Simulation summary

| Crystal | Symmetry | Case | Theory | Remark | Result |
|---|---|---|---|---|---|
| (100)-oriented Sr2IrNiO6 surface | I4/m, No. 87 | 10.9-Å-thick slab | r2SCAN+rVV10 | doubtful: it includes the strain energy of another functional's geometry | surface energy 1.74 J/m2 |
| Ca4CuGa | I422, No. 97 | neutral Ga vacancy, vs. pure elements, 24 atoms/cell | AM05 | doubtful: it includes the strain energy of another functional's geometry | defect formation energy 1.30 eV |